| crystal | space group | system | functional | remark | result |
|---|---|---|---|---|---|
| interstitial Rh in amorphous GeS₂ | - | total cell charge +1, mean over cells of the lowest-energy site | r2SCAN meta-GGA | a learned potential made the glass; the guest binds to a flaw of the glass in some cells | QB(Rh) 0.17 e; spin moment of the whole cell (N↑ − N↓) 0.0 μ_B |
| W₂C | P3̄1m | Rhᵢ | r2SCAN meta-GGA | - | net Bader charge of rhodium -0.46 e; local magnetic moment on Rh 0 μ_B; defect relaxation volume 13.6 Å³; minimum Rh-C distance 2.15 angstrom; minimum Rh-W distance 2.49 angstrom |
| an extra Rh atom in amorphous Al3O3N | - | charge 0, mean over cells | r2SCAN meta-GGA | a learned potential made the glass | Bader charge of Rh at the transition state of migration -0.26 e; net spin moment at the migration saddle point 1 μ_B; NN distance of Rh (migration transition state, TS) 2.12 angstrom; strain energy of the amorphous host at the migration saddle point 1.98 eV |
| MoSi₂ | I4/mmm | Rh interstitial migration | r2SCAN meta-GGA | - | Bader charge on Rh in the most stable configuration -2.70 e; magnetic moment of the rhodium atom in the minimum-energy configuration 0 μ_B; defect-induced volume change upon relaxation, lowest-energy state 25.6 Å³; shortest Rh-Si distance in the lowest-energy state 2.14 angstrom; shortest Rh-Mo distance in the lowest-energy state 2.66 angstrom |